surface reaction CH3OH_ads → CH2OH_ads + H_ads on Mo(110) with 6.2 × 10¹⁴ cm⁻² of preadsorbed I, slab area 1.12 × 10⁻¹⁴ cm² per cell / optB88-vdW//rev-vdW-DF2 (remark: the same calculation in rev-vdW-DF2 missed its lab check on clean surfaces' barriers) / forward barrier E_a,fwd, referenced to the adsorbed reactant 1.20 eV / reverse barrier height, E_b,rev, from products at infinite separation on the surface 1.02 eV / E_TS − E(gas-phase reactant) 0.62 eV / change in apparent activation energy relative to the clean surface, both measured from the gas phase 0.71 eV
reaction Ru(cymene)(chd)* → Ru(cymene)* + chd* on Ru(10-15) precovered with 11.8 H per nm², 1.69 nm² cell, chd: 1,3-cyclohexadiene, cymene: p-cymene / RPBE//rev-vdW-DF2 (remark: an adsorbate's ring lies on the surface, and has nearly left its metal; an adsorbed state may be short-lived; it may split as it lands; the barrier may be far too high, as the path may not begin at the reactant's lowest pose; the reactant is unbound in this method, so this means little) / forward barrier E_a,fwd, referenced to the adsorbed reactant 0.18 eV
reaction Ir(cyclo[CCH2CH2CHCHCH2CH2CH])(Cp)* → Ir(Cp)* + cyclo[CCH2CH2CHCHCH2CH2CH]* on Ir(100) / rev-vdW-DF2 (remark: this method missed its lab check; an adsorbate's ring lies on the surface, and has nearly left its metal; the saddle is mainly another motion than the bond's breaking; further bonds break past the saddle) / forward barrier E_a,fwd, referenced to the adsorbed reactant 1.07 eV
Al(CH3)I(ads) → Al(CH3)(ads) + I(ads) on Al/Cu-terminated η2-CuAl(001) in the b < c < a axis setting / rev-vdW-DF2 (remark: this method missed its lab check; the saddle has no imaginary mode on a rigid slab) / forward barrier E_a,fwd, referenced to the adsorbed reactant 0.22 eV
reaction Al(iPr-amd)(C2H5)* → Al(C2H5)* + iPr-amd* on Al/Cu-terminated θ-CuAl2(101), iPr-amd: N,N'-diisopropylacetamidinate / r²SCAN+rVV10//rev-vdW-DF2 (remark: the same calculation in rev-vdW-DF2 missed its lab check; a much lower path may exist; DFT didn't follow the whole path) / forward barrier E_a,fwd, referenced to the adsorbed reactant 1.45 eV
reaction SiCl4* → SiCl3* + Cl* on Si-terminated PtSi(011) (axes b < a < c) precovered with 3.8 CH3 per nm², slab area 1.58 × 10⁻¹⁴ cm² per cell / rev-vdW-DF2 (remark: this method missed its lab check on clean surfaces' barriers; the saddle is mainly another motion than the bond's breaking) / forward barrier E_a,fwd, referenced to the adsorbed reactant 0.43 eV / E_TS − E(gas-phase reactant) 0.00 eV
Mo(PF3)* → Mo* + PF3* on the Si-terminated (110) surface of Mo5Si3 / optB88-vdW//rev-vdW-DF2 (remark: the same calculation in rev-vdW-DF2 missed its lab check; a ligand is bound by another atom than usual) / forward barrier E_a,fwd, referenced to the adsorbed reactant 1.13 eV
dissociation of adsorbed N(CH3)2 into adsorbed CH3NCH2 and H on the N-covered, Si-terminated Mo3Si(110) surface (14.8 N nm⁻²), slab area 1.35 × 10⁻¹⁴ cm² per cell / r²SCAN+rVV10//rev-vdW-DF2 (remark: the same calculation in rev-vdW-DF2 missed its lab check on clean surfaces' barriers; the surface itself rearranges; the layer rearranges into a lower form than its reference; the layer has a lower arrangement that the search missed; counts from the reactant's rearranged layer; may include a further rebuilding of the surface) / forward barrier E_a,fwd, referenced to the adsorbed reactant 1.23 eV
Si2Cl6* dissociation to SiCl2SiCl3* + Cl* on the (100) face of Ni-terminated δ-Ni2Si, axes chosen so that b < a < c, carrying 13.4 Si per nm², slab area 1.05 × 10⁻¹⁴ cm² per cell / RPBE//rev-vdW-DF2 (remark: the saddle is mainly another motion than the bond's breaking; the reactant is unbound in this method, so this means little) / forward barrier E_a,fwd, referenced to the adsorbed reactant 0.85 eV
CN(ads) → C(ads) + N(ads) on RuAl(110) with Al/Ru termination / r²SCAN+rVV10//rev-vdW-DF2 (remark: the same calculation in rev-vdW-DF2 missed its lab check; the surface itself rearranges; the slab's lower magnetic state isn't used) / forward barrier E_a,fwd, referenced to the adsorbed reactant 1.45 eV
the reaction Si2H6* → SiH3SiH2* + H* on Si-terminated tetragonal MoSi2(112) precovered with 5.6 I per nm², 1.24 nm² cell / rev-vdW-DF2 (remark: this method missed its lab check on clean surfaces' barriers; the surface itself rearranges; the barrier may be far too high, as the path may not begin at the reactant's lowest pose; the layer rearranges into a higher form than its reference, and a lower one may exist; the search may have missed a lower arrangement of the layer) / forward barrier E_a,fwd, referenced to the adsorbed reactant 0.74 eV
dissociation of adsorbed CH3CH(CH3)NH into CH3CH(CH3)N* and H* on Al-terminated Ni2Al3(10-11) / RPBE//rev-vdW-DF2 / forward barrier E_a,fwd, referenced to the adsorbed reactant 1.75 eV
the reaction CHCN* → CH* + CN* on Al-terminated NiAl(100) / rev-vdW-DF2 (remark: this method missed its lab check) / forward barrier E_a,fwd, referenced to the adsorbed reactant 1.80 eV
Al(C2H5)3* → Al(C2H5)2* + C2H5* step on a mixed Al/Sc-terminated Al3Sc(111) slab carrying 6.9 co-adsorbed Cl per nm², slab area 1.16 × 10⁻¹⁴ cm² per cell / r²SCAN+rVV10//rev-vdW-DF2 (remark: the same calculation in rev-vdW-DF2 missed its lab check on clean surfaces' barriers; the layer rearranges into a higher form than its reference, and a lower one may exist) / forward barrier E_a,fwd, referenced to the adsorbed reactant 0.24 eV
SiH3Cl* → SiH3* + Cl* over Si-terminated NiSi2(111) in the presence of 1.7 PF3 per nm², slab area 1.15 × 10⁻¹⁴ cm² per cell / r²SCAN+rVV10//rev-vdW-DF2 (remark: the same calculation in rev-vdW-DF2 missed its lab check on clean surfaces' barriers; only an estimate, as no saddle converged) / forward barrier E_a,fwd, referenced to the adsorbed reactant 0.44 eV / change in apparent activation energy relative to the clean surface, both measured from the gas phase -0.17 eV
the reaction TiI2* → TiI* + I* on Si/Ti-terminated Ti5Si3(0001) / rev-vdW-DF2 (remark: this method missed its lab check) / forward barrier E_a,fwd, referenced to the adsorbed reactant 0.05 eV